Simulation summary

GaRuSc (Imma) by r2SCAN-L => density of states within about 0.2 eV of the Fermi energy 0.707 states/eV per atom
Ge2SSeTe2 (P3m1) by r2SCAN+rVV10 => density of states within about 0.2 eV of the Fermi energy 0.568 states/eV per atom
Mo3Ti3Ge2Si (P-62m), uniaxially strained by +2% along [0001], zero transverse strain by DFT (LDA) => density of states within about 0.2 eV of the Fermi energy 0.916 states/eV per atom
InTi2YC (P4/mmm), same cell size and shape as ScTi2InC by DFT-HSE06 => density of states within about 0.2 eV of the Fermi energy 0.473 states/eV per atom
Ga3NAs2 (P3m1) by MS-PBEl => density of states within about 0.2 eV of the Fermi energy 0.092 states/eV per atom
AlNi4Y (Cmmm) by DFT (LDA) => density of states within about 0.2 eV of the Fermi energy 0.514 states/eV per atom
CuAuY (I4mm) by HSE12s => density of states within about 0.2 eV of the Fermi energy 0.319 states/eV per atom, average Fermi velocity 6.793 10⁵ m/s
PbCdCu2S2Se2 (Fmm2), same cell size and shape as Cu2CdVS2Se2 by DFT (LDA) => density of states within about 0.2 eV of the Fermi energy 0.137 states/eV per atom
LiMgLaPd2 (I-4m2), -0.8% uniaxial strain along [100] by OFR2 => density of states within about 0.2 eV of the Fermi energy 0.481 states/eV per atom, total energy per atom referenced to zero strain 0.304 meV per atom, σ_uniaxial (tensile > 0) -0.430 GPa
BaFeRhP2 (I-4m2) by DFT (LDA) => density of states within about 0.2 eV of the Fermi energy 0.454 states/eV per atom
InTi (Pmma), same cell size and shape as TiAl by DFT-r2SCAN => density of states within about 0.2 eV of the Fermi energy 0.844 states/eV per atom, average Fermi velocity 2.585 10⁵ m/s
NiCuSn4 (P4/mmm), +3.6% shear strain between [110] and [001] by DFT-PBEsol => density of states within about 0.2 eV of the Fermi energy 0.373 states/eV per atom, shear stress 0.846 GPa
V2WNbSi4 (Pmm2) by BEEF-vdW => density of states within about 0.2 eV of the Fermi energy 0.563 states/eV per atom
Ca2FeCo3Si2P2 (C2), -2.4% biaxial strain in the (001) plane by mTASK => density of states within about 0.2 eV of the Fermi energy 0.404 states/eV per atom
orthorhombic Cu2GeSe3, biaxial ε_∥ = +1%, (010) plane by DFT-r2SCAN => density of states within about 0.2 eV of the Fermi energy 0.143 states/eV per atom, total energy per atom referenced to zero strain 1.698 meV per atom, avg. in-plane stress (+ = tension) 1.243 GPa
BAl3N2As2 (Cm) by v2-sregTM => density of states within about 0.2 eV of the Fermi energy 0.028 states/eV per atom
BaRhGeSi2 (I4mm) by LDA+SOC => density of states within about 0.2 eV of the Fermi energy 0.388 states/eV per atom
W3Nb2V (P4/mmm) by DFT-PBEsol => density of states within about 0.2 eV of the Fermi energy 0.706 states/eV per atom
C15 Pt2La by DFT-PBEsol => density of states within about 0.2 eV of the Fermi energy 0.398 states/eV per atom
NbCa2O4 (I4/mmm) by DFT-r2SCAN => density of states within about 0.2 eV of the Fermi energy 0.398 states/eV per atom
Ag3PdTi4 (P4/mmm), same cell size and shape as Sc4PdAg3 by DFT-HSE06 => density of states within about 0.2 eV of the Fermi energy 0.519 states/eV per atom, spin polarization P close to the Fermi level -3.98 %, largest on-site spin moment 1.325 μ_B
MgScRuCu (F-43m) by BEEF-vdW => density of states within about 0.2 eV of the Fermi energy 0.337 states/eV per atom, average Fermi velocity 4.009 10⁵ m/s
PdSrP (I4_1md), -1.5% uniaxial strain parallel to [100] by DFT-r2SCAN => density of states within about 0.2 eV of the Fermi energy 0.411 states/eV per atom, total energy per atom referenced to zero strain 1.424 meV per atom, σ_uniaxial (tensile > 0) -1.385 GPa
SiS2F5 (C2/m), same cell size and shape as SiSe2F5 by r2SCAN+D3(BJ) => density of states within about 0.2 eV of the Fermi energy 0.169 states/eV per atom